LAK run on thorutite (ThTi2O6), +2% uniaxial strain along [001] (remark: doubtful) finished: CBM effective mass = 2.02 m_e
r2SCAN meta-GGA run on BaCaTi2O6 (space group Amm2), -1.5% biaxial strain in the (001) plane finished: CBM effective mass = 0.69 m_e
r2SCAN meta-GGA run on Ga2LuAlO6 (space group R3) finished: CBM effective mass = 0.32 m_e
DFT (PBE) run on TiSiO4 (space group Cmmm) finished: CBM effective mass = 0.85 m_e
DFT (PBEsol) run on B3 AlSb (remark: doubtful) finished: CBM effective mass = 0.16 m_e [measured: electron mass = 0.3 m_e (approximate)]
PBEsol+D3(BJ) run on Se (space group P3121), +3% biaxial strain in the (0001) plane, other dimensions held (remark: doubtful: the gap is so narrow that the bands may be inverted) finished: CBM effective mass = 0.07 m_e
GFN1-xTB (tight binding) run on WMoSe4 (space group Pmmn), +1% biaxial strain in the (010) plane (remark: doubtful) finished: CBM effective mass = 0.96 m_e
vdW-DF-cx run on Mg2Cd3SeTe4 (space group Cm), on the lattice of Mg2Zn3SeTe4 finished: CBM effective mass = 0.13 m_e
DFT (PBEsol) run on Ga2AlN3 (space group P3m1) finished: CBM effective mass = 0.22 m_e
rev-vdW-DF2 run on BN (space group Fmm2), +2.4% uniaxial strain along [100], other dimensions held finished: CBM effective mass = 0.49 m_e
r2SCAN meta-GGA run on MgCd4ZnTe6 (space group Cm), +1% biaxial strain in the (001) plane finished: CBM effective mass = 0.11 m_e
DFT-LDA run on K2SnGeO4 (space group C2) finished: CBM effective mass = 1.35 m_e
DFT (PBE) run on In3Al2P5 (space group R3m) finished: CBM effective mass = 0.10 m_e
DFT (PBEsol) run on Ge2SbScSe5, 2D sheet, +2% biaxial strain in its plane (remark: doubtful) finished: CBM effective mass = 0.30 m_e
optB88-vdW run on sulvanite-type Cu3TaSe4, +1.6% uniaxial strain along [111] finished: CBM effective mass = 1.11 m_e
DFT (PBEsol) run on MgCdZn2S4 (space group P3m1), -1% uniaxial strain along [0001] (remark: doubtful: the cell isn't fully relaxed) finished: CBM effective mass = 0.16 m_e
DFT (PBE) run on BaSrTi2O6 (space group I4mm), +1% uniaxial strain along [100] finished: CBM effective mass = 0.57 m_e
PBE+D3(BJ) run on MgSiN2 (space group P3m1) finished: CBM effective mass = 0.28 m_e
r2SCAN meta-GGA run on MgCd4Zn3O8 (space group Pm), -2.4% uniaxial strain along [001] finished: CBM effective mass = 0.15 m_e
rSCAN run on KMgSb (space group P4/nmm) finished: CBM effective mass = 0.29 m_e
GFN1-xTB (tight binding) run on 15R-SiC, +0.75% biaxial strain in the (0001) plane finished: CBM effective mass = 0.56 m_e [measured: unstrained SiC (15R, R3m): electron mass = 1 m_e]
PBE+D3(BJ) run on BaO (space group P4/nmm) finished: CBM effective mass = 0.42 m_e [measured: BaO (phase not stated): electron mass = 0.86 m_e (500 to 700 K, polaron, Hall mobility)]
PBEsol+D3 run on Mg2GaAl3O8 (space group Cm), +0.75% uniaxial strain along [010] finished: CBM effective mass = 0.34 m_e
DFT (PBEsol) run on Mg2Zn2S3Se (space group P3m1) finished: CBM effective mass = 0.18 m_e